Calculated properties

Within transition-state theory on r2SCAN+rVV10, the reaction [C8H11O2Si]* + Mo(CO)6 → [C8H11O2Si]Mo(CO)5* + CO at a full inhibitor layer of trimethoxy(phenyl)silane (bound by SiPh(OMe)3 + H* → SiC8H11O2* + CH4O; 2.1 per nm²) on a-SiO2 (4.1 OH/nm²) (1.45 nm² cell, gas at 10 Pa) (remark: not checked against measurements; one patch of a glass that a learned potential made; the slab has a lower form; with estimated vibrations) is found to have a log10(r_net / s⁻¹) per site at 150 °C, competing reactions neglected of -7.8, a log10(r_net / s⁻¹) per site at 250 °C, competing reactions neglected of -6.2 and a log10(r_net / s⁻¹) per site at 350 °C, competing reactions neglected of -5.1. cyclo[CCH(O)CH2CH2CCHCH2CH2]* + O* → cyclo[CCH(O)CH2CH2CCHCH2CH]* + OH* on Rh(111) was studied in harmonic transition-state theory on r2SCAN+rVV10//rev-vdW-DF2 (remark: the same calculation in rev-vdW-DF2 missed its lab check on barriers; only an estimate, as no saddle converged; the slab's lower magnetic state isn't used), where its log10(kf/s⁻¹) at 200 °C, per site at unit coverages equals 1.7, its log10(kf/s⁻¹) at 300 °C, per site at unit coverages equals 3.8, its log10(kf/s⁻¹) at 400 °C, per site at unit coverages equals 5.2 and its log10 of the site-normalized backward rate constant in s⁻¹ at unit coverages, 300 °C equals 1.8. a polar o-phase (Pca21) HfO2 (001) film with 4 layers of metal ions and vacuum on both sides (polar axis c, with 1 × (F⁻ added on the positive face and O replaced by F on the negative face) per 26 Å² cell) was studied in r2SCAN+rVV10 (remark: not checked against measurements), where its average metal–fluorine bond distance for F bonded to 2 cations at the positively poled surface equals 2.24 angstrom, its mean QTAIM charge of F with 2 nearest-neighbour cations at the polarisation's positive face equals -0.78 e, its average metal–oxygen bond distance for O bonded to 2 cations at the positively poled surface equals 2.00 angstrom, its mean QTAIM charge of O with 2 nearest-neighbour cations at the polarisation's positive face equals -1.28 e, its average metal–oxygen bond distance for O bonded to 3 cations at the positively poled surface equals 2.16 angstrom and its mean QTAIM charge of O with 3 nearest-neighbour cations at the polarisation's positive face equals -1.25 e. Within r2SCAN+rVV10, the etch step (*Si)2(*SiCl)Si• + CCl4(g) → (*Si)2(*SiCl)SiCl + CCl3(g) (the dangling bond taking Cl from CCl4) on silicon (100) surface in the 2×1 reconstruction with one chlorine atom at each end of every dimer (1.18 nm² cell) is found to have a dipole moment change Δμz per cell (z pointing out of the surface, after minus before the step, any volatile product removed) of -0.04 e Å. Within HSE06-D3(BJ)//r2SCAN+rVV10, the reaction O-H* + MoOCl4 → O-MoOCl3* + HCl on amorphous WO3 with 4.1 OH per nm² (a model of tungsten's native oxide) (1.46 nm² cell) (remark: r2SCAN+rVV10 missed its lab check on barriers; a lower path may exist; one patch of a glass that a learned potential made; the saddle may be that of another motion) is found to have an Ea from the adsorbed state of 0.80 eV and a transition-state level, with the zero of energy at the separated reactants of -0.33 eV. polar orthorhombic (Pca21) ZrO2 with N on 3.12% of the anion sites and compensating vacancies on 1.56% of the O sites (stress-free, Zr32O61N2 cell, uniform polarization reversal with the polar and spacer layers swapping roles) was studied in DFT (r2SCAN) (remark: not checked against measurements), where its energy barrier for polarization reversal equals 47.5 meV per formula unit, its energy of the switched state relative to the initial state, with the dopant sites unchanged equals 32.4 meV per formula unit and its Ps = ΔP/2 along the c axis equals 48.6 μC/cm². An In atom (bonded to 6 O at 2.01 to 2.41 Å) in In-Ga-Zn oxide (amorphous, 1:1:2 metal atomic ratio) (defect-free, quenched sample 5) was studied in r2SCAN with semicore states (remark: such values missed their lab check, which had only other elements; a learned potential made the glass; the sign means little, as η is near 1), where its ¹¹⁵In quadrupolar coupling constant C_Q equals 299 MHz. Within DFT-PBEsol, substitutional titanium (Ti_Au) in face-centered cubic gold (remark: this method missed its lab check) is found to have a defect relaxation volume of -1.3 Å³, a rate of change of formation energy with (111) in-plane biaxial tensile strain of 9 meV/% and a slope of defect formation energy vs. axial tensile strain, uniaxial stress in the [100] direction of 1 meV/%.